| Compound | Space group | Case | Method | Remark | Result |
|---|---|---|---|---|---|
| α-quartz GeO2 | P3121 | vacancy of Ge, charge -1, spin 1/2, about C1 symmetry, nucleus: Ge with 4 O at 1.74 to 1.77 Å, 1.77 Å from the atom with the most spin | PBEsol on HSE06 geometries | this charge is never the stable one; another electronic state than HSE06's | e²qQ/h of ⁷³Ge 12.9 MHz; local spin population from Voronoi analysis -0.005 electrons |
| β-Si3N4 | P6_3/m, #176 | germanium on the nitrogen site, charge -2, spin 1/2, on the N site with 3 Si at a mean 1.74 Å, about Cs symmetry, nucleus: Ge with 3 Si at 2.19 to 2.22 Å, part of the defect, 2.19 Å from the atom with the most spin | PBEsol on HSE06 geometries | this charge is never the stable one | e²qQ/h of ⁷³Ge 48.0 MHz; local spin population from Voronoi analysis 0.006 electrons |
| α-Al2O3 | R-3c | Ge on Al's site next to interstitial H, charge -1, spin 1/2, about C3 symmetry, nucleus: Ge with 1 H at 1.48 Å and 3 O at 1.95 Å, part of the defect and with the most spin | HSE | - | e²qQ/h of ⁷³Ge 122 MHz; EFG asymmetry parameter η 0.00; local spin population from Voronoi analysis 0.471 electrons; s-projected spin magnetization within the atom's PAW sphere 0.320 electrons; atomic p spin population ρp (PAW sphere) 0.148 electrons; integrated d spin density inside the atomic PAW sphere -0.002 electrons |
| alpha-quartz SiO2 | P3221 | Ge on Si's site next to Ge on Si's site, charge -1, spin 1/2, about C1 symmetry, nucleus: Ge with 4 O at 1.72 to 1.75 Å, part of the defect, 2.87 Å from the atom with the most spin | HSE | this charge is never the stable one | e²qQ/h of ⁷³Ge 40.4 MHz; EFG asymmetry parameter η 0.33; local spin population from Voronoi analysis 0.023 electrons; s-projected spin magnetization within the atom's PAW sphere -0.001 electrons; atomic p spin population ρp (PAW sphere) -0.006 electrons; integrated d spin density inside the atomic PAW sphere 0.001 electrons |
| GaN | - | germanium–vacancy defect pair (Ge(Ga)–V(Ga)), charge -1, spin 1/2, about Cs symmetry, nucleus: Ge with 4 N at 1.79 to 1.91 Å, part of the defect, 5.12 Å from the atom with the most spin | DD-PBE0 on HSE06 geometries | - | e²qQ/h of ⁷³Ge 38.2 MHz; local spin population from Voronoi analysis 0.000 electrons |